Computed values

At the r²SCAN level, the P 2p core level of chalcopyrite Ga2AsP in I-42d, #122 (reference: CoP, in space group 62) shows a binding energy EB (E_VBM = 0) of 128.10 eV, a XPS binding energy shift of -1.40 eV, an initial-state core-level shift of -1.82 eV and a final-state relaxation component of ΔBE of 0.42 eV.
According to HSE06, the Ta 4f7/2 core level of Ba2TaN3 (barium tantalum nitride) in C2/c, #15 has a binding energy EB (E_VBM = 0) of 21.61 eV.
According to HSE06, the O 1s core level of Sr2Ta2O7 (strontium tantalum oxide) in Cmcm, #63 has a binding energy EB (E_VBM = 0) of 526.62 eV.
According to HSE06, the Te 3d5/2 core level of Te2SO7 in Pmn2_1, #31 has a binding energy EB (E_VBM = 0) of 571.48 eV.
According to r²SCAN, the Nb 3d core level of LaTiNbO6 (lanthanum titanium niobium oxide) in C2, #5 (reference: niobium, in space group 229) has a binding energy EB (E_VBM = 0) of 204.44 eV, a XPS binding energy shift of 2.14 eV, an initial-state core-level shift of 0.33 eV and a final-state relaxation component of ΔBE of 1.81 eV.
At the r²SCAN level, the Pb 4f core level of PbICl in Pnma, #62 (reference: lead, in space group 225) shows a binding energy EB (E_VBM = 0) of 137.01 eV, a XPS binding energy shift of 0.11 eV, an initial-state core-level shift of -1.09 eV and a final-state relaxation component of ΔBE of 1.20 eV.
According to HSE06, the Ga 2p3/2 core level of Ga3AlSb4 (gallium aluminum antimonide) in P-43m, #215 has a binding energy EB (E_VBM = 0) of 1113.86 eV.
At the HSE06 level, the N 1s core level of Ga3BN4 in Cm shows a binding energy EB (E_VBM = 0) of 395.10 eV.
At the r²SCAN level, the V 2p core level of brannerite-type V2ZnO6 (reference: vanadium, in space group 229) shows a binding energy EB (E_VBM = 0) of 514.66 eV, a XPS binding energy shift of 2.56 eV, an initial-state core-level shift of 0.93 eV and a final-state relaxation component of ΔBE of 1.63 eV.
At the r²SCAN level, the Zr 3d core level of HfZrO4 (hafnium zirconium oxide) in P2_1, #4 (reference: zirconium, in space group 194) shows a binding energy EB (E_VBM = 0) of 179.74 eV, a XPS binding energy shift of 0.94 eV, an initial-state core-level shift of -1.17 eV and a final-state relaxation component of ΔBE of 2.11 eV.
According to HSE06, the Sr 3d5/2 core level of SrNiO3 (strontium nickel oxide) in P6_3mc, #186 has a binding energy EB (E_VBM = 0) of 129.70 eV.
At the HSE06 level, the Ge 3d5/2 core level of Al6Ge5 (aluminum germanide) in R-3c, #167 shows a binding energy EB (E_VBM = 0) of 28.20 eV.